DFT results

Task: estimate the HSE06 on r2SCAN geometries result for an In atom (bonded to 5 O; 3.22 Å from the defect) at an O vacancy holding one H (charge -1; as H on metal; the missing O was bonded to 1 Ga and 3 Zn; nearest metals Zn at 2.0 Å, Ga at 2.2 Å, Zn at 2.5 Å, Zn at 2.5 Å and Zn at 2.7 Å) in a-InGaZnO4 (low density, 5.53 g/cc) (remark: such values missed their lab check, which had only other elements; a learned potential made the glass; it may ionize in a larger cell; metals trap two of the electrons, and in HSE06 such forms are almost never as stable as charge +1).
Answer: QCC C_Q for In-115 -228 MHz